DFT results

According to r²SCAN+rVV10, MgAl2O4(110)/Mo(110) (remark: this method missed its lab check) has a total (electronic + ionic) dielectric constant of the film's bulk phase along the interface normal of 7.88 and a bulk ε∞,zz of the film material (z along the film normal) of 2.94.

At the r²SCAN+rVV10 level, trigonal La2O3(0001)/Rh(111) (remark: this method missed its lab check) shows a total (electronic + ionic) dielectric constant of the film's bulk phase along the interface normal of 24.9 and a bulk ε∞,zz of the film material (z along the film normal) of 4.42.

At the r²SCAN+rVV10 level, Pnma LaLuO3(100) on Im-3m Ta(110) (remark: this method missed its lab check) shows a total (electronic + ionic) dielectric constant of the film's bulk phase along the interface normal of 25.0 and a bulk ε∞,zz of the film material (z along the film normal) of 4.44.

At the r²SCAN+rVV10 level, YOF(0001)/Al(100) (remark: this method missed its lab check) shows a total (electronic + ionic) dielectric constant of the film's bulk phase along the interface normal of 11.3 and a bulk ε∞,zz of the film material (z along the film normal) of 3.11.

At the r²SCAN+rVV10 level, rhombohedral Ga2O3(0001)/hexagonal Co(0001) (remark: this method missed its lab check) shows a total (electronic + ionic) dielectric constant of the film's bulk phase along the interface normal of 17.9 and a bulk ε∞,zz of the film material (z along the film normal) of 3.95.

At the r²SCAN+rVV10 level, AlN(11-20)/Ti(10-10), which rearranged (remark: this method missed its lab check) shows a total (electronic + ionic) dielectric constant of the film's bulk phase along the interface normal of 7.74 and a bulk ε∞,zz of the film material (z along the film normal) of 4.19.

According to r²SCAN+rVV10, Si2CN4(100)/NiAl(110) (remark: this method missed its lab check) has a total (electronic + ionic) dielectric constant of the film's bulk phase along the interface normal of 5.17 and a bulk ε∞,zz of the film material (z along the film normal) of 2.85.

At the r²SCAN+rVV10 level, ferroelectric orthorhombic HfO2(210)/Mo2N(101), which rearranged (remark: this method missed its lab check) shows a total (electronic + ionic) dielectric constant of the film's bulk phase along the interface normal of 19.4 and a bulk ε∞,zz of the film material (z along the film normal) of 4.71.